Relaxed structures from a DFT study of an N vacancy near the interface of Si3N4 on the polar faces of GaN

They can include metastable forms and reference structures, such as a clean host or a free molecule. Learned potentials proposed many of the starting structures, and made any amorphous part.

A periodic cell (Ga75H21N145Si50, charge -4, net moment 1 μB), relaxed in r2SCAN:
291
Lattice="11.4786 0 0 -0.4415 11.4701 0 -0.2932 -0.2245 23.9293" pbc="T T T"
H 7.239 10.296 0.02
N 10.211 1.178 0.441
N 0.041 6.609 0.518
N 9.2 4.326 0.554
N 6.132 4.982 0.641
N 7.018 1.944 0.743
N 1.708 0.42 0.829
N 3.877 2.712 0.813
N 3.076 5.775 0.847
N 2.177 8.846 0.81
N 10.557 9.612 0.771
N 4.311 11.088 0.773
N 0.832 3.555 0.862
N 8.318 7.341 0.888
N 5.275 8.081 0.867
N 7.429 10.391 1.007
Ga 8.764 2.463 1.226
Ga 5.733 3.187 1.339
Ga 7.864 5.519 1.33
Ga 1.792 7.017 1.345
Ga 10.147 7.814 1.334
Ga 9.25 10.947 1.319
Ga 6.539 0.27 1.437
Ga 3.393 0.907 1.44
Ga 0.429 1.667 1.366
Ga 10.954 4.843 1.377
Ga 4.783 6.252 1.368
Ga 0.854 10.172 1.376
Ga 2.634 4.085 1.47
Ga 7.011 8.594 1.542
Ga 3.925 9.332 1.476
N 8.803 2.495 3.242
N 0.367 1.734 3.333
N 5.671 3.261 3.317
N 10.971 4.82 3.306
N 7.887 5.537 3.287
N 1.698 7.085 3.329
N 10.114 7.841 3.293
N 0.821 10.119 3.348
N 9.228 10.929 3.291
N 6.539 0.197 3.385
N 3.483 0.951 3.39
N 2.589 4.002 3.404
N 4.827 6.316 3.351
N 7.008 8.609 3.443
N 3.914 9.363 3.393
Ga 7.021 2.001 3.944
Ga 9.21 4.264 3.949
Ga 1.692 0.447 3.983
Ga 10.095 1.235 3.98
Ga 3.925 2.737 4.01
Ga 0.811 3.509 3.983
Ga 6.124 5.029 3.976
Ga 3.038 5.811 3.968
Ga -0.049 6.589 3.993
Ga 8.355 7.315 3.978
Ga 5.235 8.08 4.038
Ga 2.127 8.856 4.008
Ga 10.535 9.638 3.97
Ga 7.463 10.424 3.998
Ga 4.35 11.157 4.042
N 10.09 1.228 5.945
N 7.004 1.994 5.916
N 0.812 3.516 5.941
N 9.213 4.278 5.91
N 6.118 5.04 5.929
N 3.023 5.813 5.932
N -0.065 6.582 5.944
N 8.34 7.344 5.927
N 10.528 9.648 5.929
N 7.452 10.419 5.949
N 1.69 0.46 5.953
N 3.909 2.751 5.961
N 5.226 8.106 5.973
N 2.131 8.878 5.956
N 4.344 11.166 5.984
Ga 7.887 5.558 6.547
Ga 6.559 0.218 6.594
Ga 3.449 0.976 6.613
Ga 0.376 1.738 6.613
Ga 8.759 2.499 6.577
Ga 5.677 3.255 6.584
Ga 2.579 4.03 6.588
Ga 10.976 4.791 6.58
Ga 4.785 6.309 6.578
Ga 1.708 7.089 6.584
Ga 10.098 7.875 6.586
Ga 7.006 8.628 6.564
Ga 3.892 9.38 6.602
Ga 0.807 10.154 6.613
Ga 9.214 10.916 6.604
N 8.742 2.511 8.537
N 5.658 3.261 8.536
N 2.567 4.034 8.548
N 10.98 4.803 8.539
N 7.876 5.584 8.485
N 4.772 6.318 8.524
N 1.703 7.103 8.529
N 10.096 7.913 8.54
N 6.99 8.645 8.511
N 3.879 9.38 8.543
N 6.537 0.215 8.555
N 3.437 0.987 8.565
N 0.374 1.745 8.586
N 0.806 10.157 8.582
N 9.205 10.923 8.567
Ga 9.191 4.313 9.126
Ga 6.117 5.052 9.135
Ga -0.068 6.614 9.137
Ga 8.324 7.371 9.121
Ga 5.224 8.11 9.132
Ga 10.073 1.242 9.194
Ga 6.974 1.997 9.205
Ga 3.89 2.769 9.22
Ga 0.824 3.527 9.238
Ga 3.002 5.815 9.189
Ga 2.123 8.874 9.221
Ga 7.431 10.418 9.19
Ga 4.31 11.167 9.177
Ga 1.692 0.457 9.264
Ga 10.534 9.688 9.282
N 8.33 7.4 11.042
N 10.043 1.259 11.136
N 9.175 4.356 11.057
N 6.122 5.06 11.061
N 2.985 5.823 11.133
N -0.08 6.648 11.063
N 5.232 8.101 11.067
N 4.261 11.133 11.106
N 1.685 0.441 11.228
N 6.962 1.987 11.177
N 3.884 2.783 11.164
N 0.813 3.543 11.239
N 2.133 8.85 11.182
N 7.412 10.425 11.155
N 10.538 9.752 11.32
Ga 8.746 2.575 11.705
Ga 10.943 4.877 11.654
Ga 7.843 5.644 11.71
Ga 4.777 6.31 11.687
Ga 10.074 7.915 11.745
Ga 6.987 8.622 11.707
Ga 6.45 0.177 11.762
Ga 0.336 1.721 11.84
Ga 5.651 3.299 11.794
Ga 1.657 7.066 11.819
Ga 3.917 9.333 11.751
Ga 3.45 0.992 11.866
Ga 2.595 4.068 11.926
Ga 9.112 11.012 11.878
Ga 0.907 10.13 11.999
H 3.627 1.056 13.435
H 0.217 1.529 13.383
N 8.953 2.937 13.561
N 10.773 5.199 13.594
N 8.059 5.772 13.637
N 4.882 6.272 13.582
N 9.964 7.817 13.65
N 6.977 8.314 13.605
N 5.653 11.294 13.583
N 5.631 3.534 13.697
N 1.363 7.147 13.747
N 4.023 8.787 13.748
N 2.921 4.323 13.797
N 9.023 -0.027 13.938
H 6.584 3.741 13.985
H -0.034 4.534 14.011
N 1.52 9.827 13.955
Si 9.13 4.563 14.087
H 4.198 9.74 14.106
Si 8.366 7.412 14.165
Si 5.448 7.719 14.192
Si 4.548 4.763 14.292
Si -0.251 6.834 14.284
H 0.426 2.642 14.458
Si 2.357 8.365 14.466
H 9.335 10.955 14.474
Si 5.513 1.173 14.623
Si 6.963 11.112 14.647
Si 8.8 1.687 14.712
N 0.539 3.381 15.158
N 7.236 1.312 15.265
Si 2.176 3.885 15.258
Si 0.863 10.58 15.266
N 1.498 0.778 15.544
N 10.635 10.621 15.678
N 3.361 2.695 15.825
N 9.187 4.307 15.754
N 10.076 1.811 15.915
N 5.654 7.659 15.905
N 8.42 7.805 15.884
N 4.608 0.326 16.008
N 4.663 4.858 16.046
N -0.455 6.74 16.036
N 6.597 10.154 15.999
N 2.773 8.063 16.139
Si 10.595 3.431 16.18
Si -0.128 0.777 16.292
Si 3.019 1.141 16.302
H 9.004 5.074 16.389
N 1.914 5.237 16.4
Si 7.006 8.558 16.482
Si 4.564 3.34 16.907
Si 4.326 7.912 16.891
N 1.236 9.977 16.904
Si 9.725 7.497 16.951
Si 5.249 10.817 17.001
H 6.467 2.061 17.074
Si 3.42 5.374 17.189
Si 0.464 5.722 17.161
Si -0.417 10.143 17.291
N 11.045 4.167 17.635
Si 2.485 9.144 17.609
N 4.224 9.52 17.588
N 5.733 2.388 17.707
N 2.575 1.322 17.942
N 10.231 8.874 17.943
N -0.166 0.269 18.003
H 6.741 5.875 17.956
N 3.499 3.964 18.13
N 3.952 6.716 18.075
N 6.823 0.114 18.229
N 9.282 6.343 18.15
N 7.062 8.731 18.19
H 1.983 0.61 18.338
N 0.506 6.759 18.57
H 8.684 2.118 18.854
Si 2.78 2.694 18.931
Si 7.348 10.34 18.911
Si 7.822 5.827 18.954
Si 10.057 3.851 19.103
Si 5.848 1.335 19.206
N 9.654 2.164 19.155
N 2.069 8.836 19.343
Si 10.372 0.637 19.423
Si 10.502 6.443 19.386
N 8.973 10.641 19.528
N 8.397 4.363 19.582
Si 6.474 8.085 19.749
Si 10.097 9.258 19.655
Si 4.147 6.323 19.805
Si 1.492 7.285 19.931
N 4.997 -0.145 19.982
N 4.098 2.231 19.959
N 1.465 3.017 20.019
N 10.987 4.926 20.088
N 5.164 5.046 20.096
N 2.447 5.897 20.234
N 7.447 6.827 20.332
N 9.875 7.734 20.326
N 4.839 7.955 20.252
N 6.661 9.708 20.354
N 2.203 0.32 20.511
N 6.495 2.487 20.497
Si 1.188 4.652 20.621
N -0.018 9.868 20.588
Si 1.737 10.055 20.6
Si 5.032 3.504 20.683
Si 3.846 0.74 20.788
Si 4.782 9.704 20.819
Si 7.557 3.741 21.038
N 11.053 0.878 21.101
Si 1.182 1.581 21.058
H -0.382 10.689 21.091
Si 8.684 7.322 21.489
N 0.663 7.371 21.582
H 0.117 8.231 21.584
N 3.131 9.84 21.717
Si 7.284 10.052 21.939
N 8.435 0.233 22.17
N 4.426 3.659 22.322
N 0.828 4.811 22.335
N 9.552 5.942 22.331
N 8.232 8.705 22.352
N 5.545 10.113 22.427
N 4.14 0.936 22.46
Si 9.926 1.161 22.521
N 1.749 2.248 22.548
N 10.37 2.903 22.55
H 5.406 6.217 22.519
H 7.673 0.761 22.617
Si -0.158 6.197 22.644
Si 9.159 4.187 22.683
Si 5.707 4.78 22.754
Si 3.477 2.402 23.019
Si 4.063 10.812 22.957
Si 0.516 3.317 23.075
H 1.944 8.628 23.717
H 10.186 9.379 23.678
H 7.978 7.326 23.814
H 5.023 7.92 23.777

A periodic cell (Ga75H21N145Si50, charge -3), relaxed in r2SCAN:
291
Lattice="11.4786 0 0 -0.4415 11.4701 0 -0.2932 -0.2245 23.9293" pbc="T T T"
H 7.261 10.279 0.018
N 10.21 1.185 0.44
N 0.039 6.614 0.522
N 9.204 4.332 0.558
N 6.134 4.985 0.643
N 7.022 1.946 0.744
N 1.712 0.422 0.827
N 3.879 2.715 0.815
N 3.078 5.776 0.85
N 2.181 8.847 0.811
N 10.56 9.615 0.771
N 4.313 11.09 0.771
N 0.833 3.56 0.862
N 8.322 7.342 0.891
N 5.278 8.082 0.87
N 7.434 10.39 1.005
Ga 8.767 2.467 1.223
Ga 5.735 3.187 1.339
Ga 7.866 5.521 1.335
Ga 1.795 7.018 1.346
Ga 10.149 7.818 1.337
Ga 9.254 10.948 1.318
Ga 6.544 0.267 1.431
Ga 3.396 0.909 1.44
Ga 0.433 1.67 1.362
Ga 10.958 4.846 1.379
Ga 4.784 6.254 1.372
Ga 0.859 10.174 1.375
Ga 2.636 4.086 1.474
Ga 7.014 8.594 1.544
Ga 3.928 9.333 1.476
N 8.81 2.49 3.24
N 0.372 1.731 3.331
N 5.676 3.256 3.318
N 10.974 4.817 3.306
N 7.89 5.532 3.29
N 1.703 7.081 3.331
N 10.118 7.837 3.294
N 0.826 10.116 3.348
N 9.234 10.926 3.29
N 6.544 0.191 3.382
N 3.488 0.946 3.39
N 2.594 3.998 3.408
N 4.832 6.311 3.354
N 7.012 8.603 3.445
N 3.919 9.358 3.394
Ga 7.026 1.994 3.939
Ga 9.215 4.259 3.948
Ga 1.697 0.443 3.982
Ga 10.102 1.229 3.978
Ga 3.929 2.731 4.011
Ga 0.816 3.504 3.983
Ga 6.127 5.023 3.977
Ga 3.043 5.806 3.97
Ga -0.044 6.585 3.993
Ga 8.359 7.309 3.979
Ga 5.239 8.074 4.04
Ga 2.131 8.852 4.009
Ga 10.541 9.634 3.969
Ga 7.468 10.418 3.995
Ga 4.355 11.152 4.041
N 10.098 1.218 5.944
N 7.011 1.982 5.915
N 0.817 3.505 5.942
N 9.218 4.269 5.909
N 6.123 5.028 5.932
N 3.03 5.802 5.937
N -0.059 6.572 5.943
N 8.345 7.331 5.929
N 10.535 9.639 5.929
N 7.458 10.407 5.948
N 1.697 0.452 5.953
N 3.914 2.739 5.965
N 5.231 8.091 5.977
N 2.136 8.868 5.959
N 4.348 11.154 5.987
Ga 7.89 5.545 6.549
Ga 6.565 0.205 6.589
Ga 3.453 0.963 6.613
Ga 0.384 1.727 6.615
Ga 8.767 2.488 6.572
Ga 5.683 3.242 6.58
Ga 2.583 4.019 6.588
Ga 10.981 4.782 6.577
Ga 4.792 6.294 6.584
Ga 1.714 7.079 6.583
Ga 10.104 7.865 6.583
Ga 7.011 8.615 6.561
Ga 3.898 9.367 6.602
Ga 0.814 10.147 6.615
Ga 9.22 10.906 6.601
N 8.754 2.496 8.533
N 5.663 3.239 8.539
N 10.986 4.789 8.537
N 7.875 5.563 8.493
N 4.783 6.289 8.538
N 1.71 7.087 8.53
N 10.102 7.898 8.538
N 6.994 8.624 8.511
N 3.887 9.358 8.547
N 6.544 0.194 8.556
N 3.444 0.969 8.575
N 0.385 1.727 8.595
N 2.573 4.018 8.555
N 0.816 10.151 8.591
N 9.211 10.908 8.566
Ga 9.2 4.298 9.121
Ga 6.124 5.019 9.149
Ga -0.063 6.6 9.133
Ga 8.33 7.352 9.115
Ga 5.231 8.083 9.13
Ga 10.083 1.226 9.191
Ga 6.989 1.978 9.185
Ga 3.894 2.752 9.213
Ga 0.826 3.513 9.237
Ga 3.006 5.801 9.191
Ga 2.126 8.858 9.218
Ga 7.44 10.396 9.182
Ga 4.316 11.143 9.171
Ga 1.703 0.447 9.283
Ga 10.542 9.673 9.277
N 8.332 7.374 11.036
N 10.055 1.241 11.138
N 9.185 4.34 11.052
N 6.13 4.991 11.104
N 2.988 5.806 11.144
N -0.078 6.633 11.06
N 5.236 8.05 11.071
N 4.267 11.098 11.115
N 6.983 1.962 11.162
N 3.888 2.765 11.179
N 0.815 3.53 11.243
N 2.133 8.831 11.181
N 7.421 10.394 11.157
N 1.718 0.439 11.284
N 10.549 9.739 11.319
Ga 6.47 0.152 11.72
Ga 8.765 2.562 11.698
Ga 10.945 4.867 11.654
Ga 7.858 5.622 11.714
Ga 4.783 6.258 11.692
Ga 10.076 7.902 11.736
Ga 6.988 8.589 11.701
Ga 3.918 9.284 11.741
Ga 5.662 3.228 11.776
Ga 1.652 7.053 11.818
Ga 3.492 0.973 11.861
Ga 0.339 1.715 11.856
Ga 2.585 4.057 11.921
Ga 9.123 10.994 11.872
Ga 0.913 10.111 12.008
H 0.189 1.558 13.399
H 3.867 1.169 13.471
N 6.08 -0.023 13.551
N 8.932 2.947 13.554
N 10.765 5.196 13.595
N 8.052 5.765 13.64
N 4.98 6.113 13.592
N 9.956 7.813 13.64
N 6.954 8.276 13.594
N 1.353 7.138 13.748
N 4.029 8.685 13.734
N 2.913 4.285 13.803
N 5.555 3.162 13.861
N 8.988 0.006 13.963
H -0.042 4.535 14.015
N 1.55 9.829 13.958
H 6.522 3.408 14.097
Si 9.124 4.565 14.091
H 4.232 9.623 14.114
Si 8.361 7.409 14.16
Si 5.461 7.618 14.19
Si 4.524 4.662 14.346
Si -0.264 6.833 14.283
Si 5.528 1.326 14.545
H 0.41 2.661 14.467
Si 2.348 8.348 14.47
H 9.293 10.974 14.497
Si 6.925 11.189 14.639
Si 8.797 1.715 14.72
N 0.521 3.393 15.176
N 7.207 1.391 15.267
Si 2.145 3.908 15.276
Si 0.866 10.591 15.255
N 1.501 0.796 15.517
N 10.636 10.642 15.659
N 3.358 2.74 15.835
N 9.168 4.31 15.759
N 4.634 0.468 15.915
N 10.067 1.826 15.919
N 5.647 7.663 15.902
N 8.409 7.829 15.872
N 11.008 6.75 16.033
N 6.564 10.186 15.951
N 4.673 4.859 16.073
N 2.759 8.064 16.142
Si 10.578 3.446 16.199
Si -0.129 0.794 16.279
Si 3.007 1.181 16.28
H 8.974 5.079 16.388
N 1.906 5.263 16.398
Si 6.992 8.589 16.456
Si 9.709 7.513 16.947
Si 4.319 7.95 16.88
N 1.224 9.996 16.891
Si 5.249 10.891 16.948
Si 4.542 3.364 16.964
H 6.462 2.117 17.099
Si 3.408 5.407 17.197
Si 0.45 5.744 17.165
Si -0.429 10.162 17.277
N 4.199 9.598 17.511
N 11.037 4.189 17.643
Si 2.47 9.17 17.599
N 5.721 2.419 17.735
N 2.582 1.341 17.927
N 10.218 8.894 17.93
N -0.168 0.29 17.989
H 6.733 5.885 17.952
N 9.27 6.361 18.148
N 3.953 6.752 18.071
N 6.813 0.146 18.205
N 3.464 3.998 18.15
N 7.042 8.768 18.164
H 2.005 0.617 18.325
N 0.497 6.784 18.568
H 8.665 2.142 18.916
Si 2.762 2.709 18.942
Si 7.337 10.37 18.894
Si 7.811 5.843 18.954
Si 10.049 3.874 19.113
Si 5.844 1.352 19.216
N 9.652 2.186 19.153
N 2.072 8.858 19.33
Si 10.37 0.657 19.416
Si 10.492 6.466 19.384
N 8.965 10.666 19.51
N 8.389 4.384 19.594
Si 10.088 9.28 19.644
Si 6.469 8.114 19.732
Si 4.144 6.348 19.806
Si 1.484 7.308 19.928
N 4.994 -0.121 19.976
N 4.084 2.253 19.964
N 1.444 3.032 20.02
N 10.98 4.953 20.09
N 5.156 5.066 20.093
N 2.441 5.921 20.229
N 4.835 7.985 20.235
N 7.438 6.856 20.32
N 9.866 7.757 20.321
N 6.658 9.736 20.339
N 2.198 0.34 20.502
N 6.487 2.506 20.502
Si 1.18 4.673 20.621
N -0.021 9.887 20.569
Si 1.733 10.075 20.589
Si 5.022 3.526 20.685
Si 3.841 0.757 20.79
Si 4.778 9.726 20.813
N 11.047 0.888 21.102
Si 1.174 1.594 21.062
Si 7.545 3.763 21.051
H -0.387 10.703 21.08
Si 8.674 7.345 21.485
N 0.654 7.392 21.581
H 0.105 8.249 21.582
N 3.127 9.861 21.706
Si 7.278 10.074 21.929
N 8.428 0.254 22.166
N 4.419 3.676 22.325
N 0.824 4.828 22.336
N 9.544 5.961 22.332
N 8.223 8.728 22.346
N 5.541 10.13 22.417
N 4.137 0.949 22.46
Si 9.919 1.177 22.519
N 1.748 2.262 22.548
N 10.369 2.918 22.548
H 5.407 6.231 22.526
H 7.667 0.779 22.62
Si -0.165 6.213 22.645
Si 9.159 4.202 22.686
Si 5.7 4.792 22.761
Si 3.475 2.414 23.022
Si 4.061 10.823 22.955
Si 0.516 3.332 23.075
H 1.946 8.628 23.718
H 10.189 9.38 23.679
H 7.981 7.318 23.817
H 5.026 7.919 23.78

A periodic cell (Ga75H21N145Si50, charge +1), relaxed in r2SCAN:
291
Lattice="11.4786 0 0 -0.4415 11.4701 0 -0.2932 -0.2245 23.9293" pbc="T T T"
H 7.154 10.323 0.007
N 10.157 1.233 0.364
N 0.034 6.594 0.513
N 5.808 5.026 0.612
N 3.196 5.706 0.703
N 1.667 0.403 0.842
N 6.922 1.969 0.758
N 3.737 2.696 0.795
N 0.703 3.576 0.817
N 9.089 4.311 0.814
N 2.172 8.83 0.797
N 10.512 9.604 0.755
N 4.272 11.105 0.764
N 8.247 7.336 0.86
N 5.244 8.103 0.955
N 7.391 10.42 0.986
Ga 8.672 2.53 1.225
Ga 0.363 1.657 1.333
Ga 5.634 3.184 1.349
Ga 7.759 5.499 1.262
Ga 1.765 7.013 1.29
Ga 10.089 7.8 1.311
Ga 9.216 10.978 1.266
Ga 10.79 4.822 1.384
Ga 0.807 10.149 1.373
Ga 6.504 0.289 1.454
Ga 3.338 0.864 1.49
Ga 2.493 4.03 1.483
Ga 3.893 9.372 1.502
Ga 7.012 8.632 1.558
Ga 4.803 6.367 1.677
N 0.327 1.727 3.312
N 8.743 2.457 3.277
N 5.605 3.264 3.324
N 10.936 4.818 3.327
N 7.774 5.556 3.286
N 1.7 7.048 3.261
N 10.074 7.822 3.272
N 0.79 10.095 3.341
N 9.2 10.926 3.257
N 6.496 0.189 3.396
N 3.441 0.947 3.412
N 2.533 4.018 3.383
N 3.881 9.369 3.413
N 4.755 6.33 3.519
N 6.978 8.616 3.456
Ga 9.14 4.265 3.893
Ga 10.495 9.625 3.949
Ga 1.64 0.433 3.985
Ga 10.053 1.225 3.98
Ga 6.973 1.991 3.954
Ga 3.872 2.735 4.026
Ga 0.744 3.499 3.988
Ga 6.088 5.003 4.042
Ga -0.081 6.576 3.971
Ga 8.31 7.299 3.981
Ga 2.097 8.84 4.003
Ga 7.441 10.433 3.998
Ga 2.961 5.792 4.055
Ga 5.217 8.132 4.108
Ga 4.317 11.161 4.072
N 10.071 1.215 5.944
N 6.969 1.984 5.924
N 0.788 3.5 5.938
N 9.18 4.275 5.882
N -0.077 6.58 5.923
N 8.32 7.333 5.93
N 2.109 8.857 5.949
N 10.504 9.637 5.91
N 7.434 10.412 5.947
N 1.663 0.445 5.95
N 3.872 2.743 5.968
N 6.087 5.022 5.971
N 2.989 5.796 5.977
N 5.209 8.101 6.018
N 4.317 11.155 6.004
Ga 6.54 0.205 6.601
Ga 3.419 0.961 6.624
Ga 0.354 1.722 6.617
Ga 8.738 2.495 6.558
Ga 5.645 3.235 6.604
Ga 2.544 4.008 6.618
Ga 10.945 4.783 6.556
Ga 7.868 5.545 6.555
Ga 4.766 6.296 6.613
Ga 1.678 7.082 6.609
Ga 10.082 7.866 6.577
Ga 7 8.622 6.581
Ga 3.866 9.37 6.626
Ga 0.783 10.137 6.609
Ga 9.198 10.905 6.603
N 8.744 2.495 8.519
N 5.648 3.234 8.549
N 10.98 4.788 8.517
N 7.867 5.564 8.493
N 1.704 7.085 8.541
N 10.099 7.896 8.531
N 6.991 8.624 8.52
N 6.534 0.19 8.558
N 3.431 0.965 8.576
N 0.377 1.724 8.587
N 2.564 4.014 8.566
N 4.775 6.287 8.553
N 3.876 9.355 8.558
N 0.805 10.14 8.581
N 9.204 10.902 8.562
Ga 9.195 4.298 9.114
Ga -0.069 6.594 9.135
Ga 8.33 7.351 9.121
Ga 5.227 8.083 9.145
Ga 10.073 1.225 9.181
Ga 6.982 1.976 9.183
Ga 3.882 2.746 9.231
Ga 0.817 3.511 9.237
Ga 6.12 5.015 9.159
Ga 3.002 5.796 9.209
Ga 2.12 8.855 9.23
Ga 7.433 10.396 9.188
Ga 4.306 11.141 9.184
Ga 1.692 0.437 9.28
Ga 10.534 9.67 9.277
N 9.2 4.343 11.04
N 8.353 7.379 11.039
N 10.061 1.24 11.122
N 6.142 4.985 11.11
N -0.054 6.633 11.056
N 5.25 8.05 11.081
N 4.273 11.095 11.12
N 6.988 1.961 11.152
N 3.891 2.756 11.184
N 0.829 3.526 11.236
N 3.008 5.8 11.155
N 2.147 8.827 11.186
N 7.423 10.397 11.156
N 1.71 0.423 11.261
N 10.553 9.735 11.317
Ga 10.964 4.865 11.646
Ga 6.471 0.159 11.724
Ga 8.772 2.565 11.677
Ga 7.874 5.625 11.712
Ga 4.802 6.255 11.709
Ga 10.103 7.89 11.746
Ga 7.006 8.589 11.706
Ga 0.346 1.71 11.847
Ga 5.666 3.218 11.777
Ga 1.679 7.047 11.825
Ga 3.933 9.282 11.756
Ga 3.479 0.961 11.876
Ga 2.604 4.053 11.939
Ga 9.126 10.998 11.855
Ga 0.93 10.1 12.008
H 0.207 1.534 13.388
H 3.719 1.111 13.451
N 8.955 2.949 13.525
N 6.105 0.011 13.563
N 10.819 5.187 13.585
N 8.103 5.78 13.628
N 5.037 6.112 13.604
N 7.012 8.293 13.602
N 10.038 7.8 13.652
N 2.966 4.287 13.823
N 1.434 7.107 13.759
N 4.084 8.678 13.756
N 9.032 -0.015 13.919
N 5.593 3.144 13.88
H 0.009 4.515 13.988
N 1.612 9.799 13.963
H 6.569 3.397 14.082
Si 9.167 4.567 14.058
H 4.28 9.621 14.128
Si 8.43 7.421 14.154
Si 5.524 7.618 14.201
Si -0.18 6.809 14.293
Si 4.575 4.666 14.363
H 0.5 2.668 14.456
Si 2.416 8.318 14.494
H 9.335 10.959 14.458
Si 5.635 1.348 14.601
Si 6.971 11.176 14.622
Si 8.854 1.708 14.679
N 0.593 3.394 15.173
Si 0.96 10.601 15.249
N 7.288 1.382 15.282
Si 2.21 3.914 15.301
N 1.57 0.813 15.494
N 9.227 4.314 15.723
N 10.728 10.634 15.651
N 4.686 0.486 15.935
N 10.125 1.819 15.859
N 3.42 2.769 15.89
N 5.724 7.67 15.914
N 8.505 7.873 15.86
N 6.613 10.2 15.954
Si 10.629 3.436 16.143
N 4.731 4.877 16.096
N -0.337 6.741 16.061
Si -0.068 0.8 16.235
N 2.834 8.005 16.198
Si 3.055 1.201 16.288
H 9.07 5.109 16.326
Si 7.074 8.61 16.443
N 1.963 5.211 16.486
Si 9.848 7.572 16.895
Si 4.416 7.94 16.923
N 1.344 10.048 16.909
Si 4.613 3.386 16.995
Si 5.291 10.891 16.953
H 6.511 2.114 17.155
Si 3.482 5.419 17.237
Si 0.488 5.653 17.232
Si -0.319 10.201 17.276
N 11.016 4.135 17.637
Si 2.529 9.139 17.621
N 4.262 9.582 17.552
N 5.753 2.41 17.771
H 6.72 6.306 17.761
N 2.577 1.395 17.927
N 10.404 8.883 17.923
N -0.131 0.33 17.963
N 9.385 6.423 18.058
N 6.827 0.166 18.219
N 4.112 6.713 18.153
N 7.113 8.802 18.154
H 1.995 0.674 18.326
N 3.607 4.045 18.253
H 8.6 1.917 18.426
Si 7.851 6.001 18.638
Si 9.736 3.807 18.827
N 8.004 4.306 18.816
N 0.577 6.437 18.801
Si 2.801 2.744 18.935
Si 7.373 10.398 18.876
N 9.43 2.111 18.988
Si 5.822 1.344 19.23
Si 10.31 0.676 19.329
N 2.077 8.754 19.346
Si 10.452 6.357 19.432
N 9.004 10.637 19.445
Si 10.156 9.272 19.605
Si 6.585 8.149 19.714
Si 4.415 6.351 19.876
N 4.998 -0.121 19.987
N 4.088 2.207 19.97
Si 1.599 7.162 20.02
N 1.615 3.121 20.142
N 10.231 4.79 20.151
N 7.555 6.828 20.195
Si 7.222 4.055 20.335
N 9.949 7.755 20.29
N 4.985 7.959 20.306
N 6.678 9.775 20.324
N 5.508 4.948 20.35
N 2.146 0.325 20.475
N 2.794 5.933 20.467
N 6.441 2.526 20.576
N -0.018 9.885 20.603
Si 1.721 10.037 20.569
Si 3.783 0.702 20.769
Si 4.939 3.408 20.828
Si 4.828 9.739 20.812
N 10.949 0.982 20.986
Si 1.091 1.596 20.986
H -0.383 10.718 21.075
Si 2.095 4.491 21.169
Si 8.737 7.415 21.434
H 0.219 8.219 21.549
Si 9.312 4.463 21.618
N 0.753 7.349 21.614
N 3.14 9.888 21.677
Si 7.284 10.122 21.913
N 8.358 0.313 22.087
N 3.671 3.809 22.205
N 0.838 4.805 22.326
N 9.584 6.077 22.304
N 8.23 8.768 22.296
H 7.551 0.866 22.399
N 4.054 0.988 22.448
Si 9.788 1.28 22.434
N 10.123 3.052 22.407
N 5.542 10.173 22.416
N 1.45 2.144 22.583
Si -0.138 6.232 22.645
H 4.444 6.295 22.605
Si 4.048 10.841 22.949
Si 0.267 3.332 23.026
Si 3.123 2.251 23.059
Si 4.166 5.1 23.407
H 1.945 8.65 23.705
H 10.156 9.37 23.662
H 7.916 7.313 23.785
H 4.972 7.848 23.865
